Simulation summary

Compound  Symmetry  System  Functional  Remark  Mean density of states in a window of roughly ±0.4 eV centred on EF [states/eV per atom]
FeB-type TiSi  No. 62  -  LDA  -  0.407
Sn₂S₃Te  No. 156  substitutional Sb on the Te site (SbTe), 1 of 4 replaced  AM05  -  0.261
CSi2  P3m1  neutral C vacancy (site 2 of 2), 24-atom cell  PBE  -  0.296
ZrTiSi₂  No. 26  -  r²SCAN  -  0.355
Pt3Al  I4/mcm  neutral Al vacancy, 32-atom cell  r²SCAN  -  0.585
TiNbC₂  No. 166  substitutional B on the C site (BC), 25% B-doped  PBEsol  -  0.303
TaNbCr₄  No. 216  substitutional Hf on the Ta site (HfTa), 1 of 4 replaced  PBEsol  doubtful  0.904
Ti₃AlN  No. 221  -  LAK  -  0.895